Calculated properties

zirconium nickel antimonide ZrNi4Sb2 (P4_2/mnm, No. 136), (210) face, non-spin-polarized
functional: LDA
workfunction: 4.33 eV

lutetium platinum germanide Lu2PtGe6 (C2/m, No. 12), (111) face
functional: r2SCAN
workfunction: 4.47 eV

NiSi2 (Fm-3m), (111) surface, no spin
functional: PBEsol
workfunction: 4.61 eV
measured: NiSi2 (Fm-3m): work function = 5.03 eV

FeRh intermetallic (P4/nmm, No. 129), (110) face
functional: r2SCAN
workfunction: 4.74 eV

Zr2TiSi (P42/n), (211) surface
functional: r2SCAN
workfunction: 4.02 eV

lanthanum platinum silicide La2Pt6Si (R-3m, No. 166), (20-25) face
functional: LDA
workfunction: 4.46 eV

HfW7 intermetallic (C2/m, No. 12), (011) face
functional: r2SCAN
workfunction: 4.72 eV

Ti2Co3Si (P63/mmc), (11-20) surface
functional: r2SCAN
workfunction: 4.37 eV

W5N6 (P63/mcm), (11-23) surface
functional: r²SCAN+rVV10
workfunction: 4.29 eV

titanium tantalum boride Ti2TaB6 (P6/mmm, No. 191), (30-32) face
functional: r2SCAN
workfunction: 4.38 eV

niobium boride Nb2B (I4/mcm, No. 140), (310) face
functional: r2SCAN
workfunction: 3.89 eV

Ta5C3N (Cm, No. 8), (010) face
functional: r2SCAN
workfunction: 3.42 eV